compound  space group  method  V/N [Å3/atom]
KGe₅As₃P₄  Pmc2₁  r2SCAN+rVV10  27.4
RbLi₃TiSe₄  P4̄3m  r2SCAN+rVV10  29.6